{"formula": "Ti2S3Se", "sg": "Pm", "xc": "r2SCAN+rVV10", "average DOS within approximately ±0.2 eV of the Fermi level [states/eV per atom]": 0.116}
{"formula": "AlCdPt2", "sg": "No. 123", "xc": "r2SCAN+D3(BJ)-ATM+SOC", "average DOS within approximately ±0.2 eV of the Fermi level [states/eV per atom]": 0.280}
{"formula": "ZnAg2Hf", "sg": "No. 225", "xc": "LDA", "average DOS within approximately ±0.2 eV of the Fermi level [states/eV per atom]": 0.373, "average vF [10⁵ m/s]": 6.206}
{"formula": "Hf3C2", "sg": "No. 164", "case": "in the unit cell of Sc3C2", "xc": "r²SCAN", "average DOS within approximately ±0.2 eV of the Fermi level [states/eV per atom]": 0.661}
{"formula": "BaCu2AsP", "sg": "I4mm", "case": "on the lattice of BaRh2AsP", "xc": "HSE06", "average DOS within approximately ±0.2 eV of the Fermi level [states/eV per atom]": 0.438}
{"formula": "SrTiPd2Al", "sg": "I-4m2", "case": "on the lattice of SrScPd2Al", "xc": "r²SCAN", "average DOS within approximately ±0.2 eV of the Fermi level [states/eV per atom]": 1.170, "direction-averaged ωp [eV]": 2.847, "intraband plasma frequency ωp (E ∥ ab) [eV]": 3.260, "c-axis Drude plasma frequency [eV]": 1.747, "orientation-averaged ρλ product [10⁻¹⁶ Ω m²]": 16.05, "in-plane ρ0 × λ (⊥ c) [10⁻¹⁶ Ω m²]": 12.63}
{"formula": "Zn2AgBa", "sg": "No. 166", "xc": "OFR2", "average DOS within approximately ±0.2 eV of the Fermi level [states/eV per atom]": 0.666, "average vF [10⁵ m/s]": 5.068}
{"formula": "alpha-arsenic", "xc": "r2SCAN+rVV10", "average DOS within approximately ±0.2 eV of the Fermi level [states/eV per atom]": 0.069}